At the r2SCAN level, a free-standing 0.95 nm thick (100) film of Rh (rhodium) in Fm-3m, cubic (5 ML, T = 300 K, I ∥ [001]) (remark: not checked against measurements) shows a ballistic conductance per unit width of 22.8 G₀/nm, an area-normalized ballistic conductance of 1.85 ×10¹⁵ S/m², a Sharvin conductance per unit area relative to the bulk value of 0.780 and a conductivity normalised by its bulk value at the same constant τ of 0.585. According to PBEsol on rescaled r²SCAN geometries, a free-standing 0.63 nm thick (110) film of RuAl in Pm-3m (3 atomic layers, with 7.9 H atoms/nm² adsorbed in an ordered layer on the top face, 300 K, current along [1-10]) (remark: not checked against measurements; functionals differ widely on its moments) has a ballistic conductance per unit width of 6.12 G₀/nm, an area-normalized ballistic conductance of 0.751 ×10¹⁵ S/m², a Sharvin conductance per unit area relative to the bulk value of 0.548, a conductivity normalised by its bulk value at the same constant τ of 0.419 and a ballistic conductance ratio G/G_clean (same crystallographic direction) of 0.824. According to r2SCAN, a free-standing 0.59 nm thick (101) film of MoSi2 (molybdenum disilicide) in I4/mmm, tetragonal (6 atomic planes, both sides ending in Si 0.99 Å above the adjacent Mo plane as cut, ordered H overlayer adsorbed on the upper side at 7.4 atoms nm⁻², current in the [1-1-1] direction at 300 K) (remark: not checked against measurements) has a Sharvin conductance per unit width with EF shifted by -0.2 eV of 2.16 G₀/nm, a Sharvin conductance per unit width with EF shifted by -0.1 eV of 2.59 G₀/nm, a Sharvin conductance per unit width with EF shifted by +0.1 eV of 2.92 G₀/nm and a Sharvin conductance per unit width with EF shifted by +0.2 eV of 2.64 G₀/nm. According to r2SCAN, a free-standing 1.02 nm thick (100) film of Al3Sc in Pm-3m (5 atomic layers, both faces Al-terminated, with 6 F atoms/nm² adsorbed in an ordered layer on the top face, 300 K, current along [011]) (remark: not checked against measurements) has a ballistic conductance per unit width of 5.23 G₀/nm, an area-normalized ballistic conductance of 0.397 ×10¹⁵ S/m², a Sharvin conductance per unit area relative to the bulk value of 0.695, a conductivity normalised by its bulk value at the same constant τ of 0.508 and a ballistic conductance ratio G/G_clean (same crystallographic direction) of 0.754. According to r2SCAN, a free-standing 1.84 nm thick (110) film of CuAl2 (copper dialuminide) in I4/mcm, tetragonal (17-layer slab, Al-terminated on both sides, outermost Al–Al interlayer spacing 1.35 Å before relaxation, ordered F adlayer on the top surface at 4.9 atoms/nm², transport along [1-1-1] at 300 K) (remark: not checked against measurements) has a Sharvin conductance per unit width with EF shifted by -0.2 eV of 15.2 G₀/nm, a Sharvin conductance per unit width with EF shifted by -0.1 eV of 14.4 G₀/nm, a Sharvin conductance per unit width with EF shifted by +0.1 eV of 14.4 G₀/nm and a Sharvin conductance per unit width with EF shifted by +0.2 eV of 14.7 G₀/nm. According to r2SCAN, a free-standing 1.29 nm thick (100) film of NiAl (nickel monoaluminide) in Pm-3m, cubic (9 atomic planes, Al termination on each side, ordered H adsorption on the top surface at 6.1 atoms nm⁻², [011] transport at 300 K) (remark: not checked against measurements) has a Sharvin conductance per unit width with EF shifted by -0.2 eV of 15.6 G₀/nm, a Sharvin conductance per unit width with EF shifted by -0.1 eV of 14.9 G₀/nm, a Sharvin conductance per unit width with EF shifted by +0.1 eV of 14.3 G₀/nm and a Sharvin conductance per unit width with EF shifted by +0.2 eV of 14.1 G₀/nm. At the PBEsol on rescaled r²SCAN geometries level, a free-standing 0.63 nm thick (110) film of RhAl (rhodium aluminide) in Pm-3m, cubic (3-atomic-layer slab, ordered O adsorption on the top side at a coverage of 8 × 10¹⁴ atoms/cm², conduction along [001] at 300 K) (remark: not checked against measurements) shows a ballistic conductance per unit width of 5.70 G₀/nm, an area-normalized ballistic conductance of 0.700 ×10¹⁵ S/m², a Sharvin conductance per unit area relative to the bulk value of 1.45, a conductivity normalised by its bulk value at the same constant τ of 0.939 and a ballistic conductance ratio G/G_clean (same crystallographic direction) of 0.830. According to r2SCAN, a free-standing 0.69 nm thick (111) film of Al (aluminum) in Fm-3m, cubic (3 ML, T = 300 K, I ∥ [1-21]) (remark: not checked against measurements) has a ballistic conductance per unit width of 10.9 G₀/nm, an area-normalized ballistic conductance of 1.23 ×10¹⁵ S/m², a Sharvin conductance per unit area relative to the bulk value of 0.862 and a conductivity normalised by its bulk value at the same constant τ of 0.721. At the PBEsol on rescaled r²SCAN geometries level, a free-standing 0.63 nm thick (100) film of Mo (molybdenum) in Im-3m, cubic (4-atomic-layer slab, ordered H adsorption on the top side at a coverage of 10.1 × 10¹⁴ atoms/cm², conduction along [011] at 300 K) (remark: not checked against measurements) shows a Sharvin conductance per unit width with EF shifted by -0.2 eV of 9.99 G₀/nm, a Sharvin conductance per unit width with EF shifted by -0.1 eV of 8.85 G₀/nm, a Sharvin conductance per unit width with EF shifted by +0.1 eV of 7.97 G₀/nm and a Sharvin conductance per unit width with EF shifted by +0.2 eV of 7.17 G₀/nm. According to RPBE on rescaled r²SCAN geometries, a free-standing 0.62 nm thick (100) film of Ag (silver) in Fm-3m, cubic (3 ML, T = 300 K, I ∥ [011]) (remark: not checked against measurements) has a Sharvin conductance per unit width with EF shifted by -0.2 eV of 6.51 G₀/nm, a Sharvin conductance per unit width with EF shifted by -0.1 eV of 6.91 G₀/nm, a Sharvin conductance per unit width with EF shifted by +0.1 eV of 7.43 G₀/nm and a Sharvin conductance per unit width with EF shifted by +0.2 eV of 7.68 G₀/nm. At the r2SCAN level, a free-standing 0.42 nm thick (110) film of IrAl in Pm-3m (2 atomic layers, 300 K, current along [001]) (remark: not checked against measurements) shows a Sharvin conductance per unit width with EF shifted by -0.2 eV of 6.41 G₀/nm, a Sharvin conductance per unit width with EF shifted by -0.1 eV of 6.10 G₀/nm, a Sharvin conductance per unit width with EF shifted by +0.1 eV of 5.39 G₀/nm and a Sharvin conductance per unit width with EF shifted by +0.2 eV of 5.31 G₀/nm. According to r2SCAN, a free-standing 1.86 nm thick (111) film of Cu (copper) in Fm-3m, cubic (9-atomic-layer slab, ordered N adsorption on the top side at a coverage of 9 × 10¹⁴ atoms/cm², conduction along [1-21] at 300 K) (remark: not checked against measurements; the adsorbed layer is unstable against desorbing as molecules) has a ballistic conductance per unit width of 21.1 G₀/nm, an area-normalized ballistic conductance of 0.880 ×10¹⁵ S/m², a Sharvin conductance per unit area relative to the bulk value of 0.780, a conductivity normalised by its bulk value at the same constant τ of 0.554 and a ballistic conductance ratio G/G_clean (same crystallographic direction) of 0.799. According to r2SCAN, a free-standing 2.35 nm thick (0001) film of Ru (ruthenium) in P63/mmc, hexagonal (11 ML, T = 300 K, I ∥ [1-100]) (remark: not checked against measurements) has a ballistic conductance per unit width of 45.0 G₀/nm, an area-normalized ballistic conductance of 1.49 ×10¹⁵ S/m², a Sharvin conductance per unit area relative to the bulk value of 1.06 and a conductivity normalised by its bulk value at the same constant τ of 0.925. At the r2SCAN level, a free-standing 0.21 nm thick (110) film of RuSi (ruthenium monosilicide) in Pm-3m, cubic (1 ML, T = 300 K, I ∥ [001]) (remark: not checked against measurements; magnetic here, unlike the bulk, perhaps spuriously) shows a ballistic conductance per unit width of 3.07 G₀/nm, an area-normalized ballistic conductance of 1.15 ×10¹⁵ S/m², a Sharvin conductance per unit area relative to the bulk value of 2.66, a conductivity normalised by its bulk value at the same constant τ of 1.61 and a relative contribution of the majority spin channel to the total ballistic conductance of 46 %. At the RPBE on rescaled r²SCAN geometries level, a free-standing 0.23 nm thick (110) film of Ta (tantalum) in Im-3m, cubic (1 ML, T = 300 K, I ∥ [1-1-1]) (remark: not checked against measurements) shows a ballistic conductance per unit width of 7.04 G₀/nm, an area-normalized ballistic conductance of 2.31 ×10¹⁵ S/m², a Sharvin conductance per unit area relative to the bulk value of 1.37 and a conductivity normalised by its bulk value at the same constant τ of 1.42. At the PBEsol on rescaled r²SCAN geometries level, a free-standing 0.45 nm thick (100) film of NiSi2 (nickel disilicide) in Fm-3m, cubic (3 atomic layers thick, Si-terminated top and bottom, current in the [011] direction at 300 K) (remark: not checked against measurements) shows a Sharvin conductance per unit width with EF shifted by -0.2 eV of 8.52 G₀/nm, a Sharvin conductance per unit width with EF shifted by -0.1 eV of 8.86 G₀/nm, a Sharvin conductance per unit width with EF shifted by +0.1 eV of 8.76 G₀/nm and a Sharvin conductance per unit width with EF shifted by +0.2 eV of 8.70 G₀/nm.